DFT results

SnUF₆ [P2/c, #13] by r2SCAN+rVV10 => Sn–F nearest-neighbor distance 2.15 Å, U–F nearest-neighbor distance 2.21 Å
CrGeS₃ [P2₁/m, #11] by HSE06 => calculated E_g^dir 1.32 eV
IrRuNbMg [F-43m, #216] by r²SCAN => DOS at E_F 0.026 per eV per atom
Pt₇Li [Fm-3m, #225] by r²SCAN => optical dielectric constant (real part, 633 nm) -24, imaginary part of the dielectric function at 633 nm 20
Sn₄Ga₂Sr₃ [C2/m, #12] by r²SCAN => unscreened free-carrier plasma energy ħω_p 1.66 eV, unscreened plasma energy (minimum over polarisation directions) 0.95 eV, lowest plasmon energy 12.10 eV, solar absorptance of an opaque sample 48 %, visible transmittance T_vis at a film thickness of 10 nm 19 %, hyperbolic spectral bandwidth Δ(ħω) 0.00 eV
SrCa3Rh [Pm] by r²SCAN => formation enthalpy -0.20 eV per atom
BaSr3O4 [Pm-3m] by r²SCAN => single-crystal elastic constant C11 165 GPa, single-crystal elastic constant C12 49.1 GPa, single-crystal elastic constant C44 47.9 GPa
Mo₂VTi [P4/mmm, #123] by r²SCAN => formation enthalpy -0.06 eV per atom